Calculated properties

crystal  symmetry  method  remark  energy of mixing from SnSi5C6 and SnGe5C6 in the Cm structure [meV/atom]
C6Ge4SiSn  Cm  SCAN  doubtful: it includes the strain energy of another functional's geometry  12.65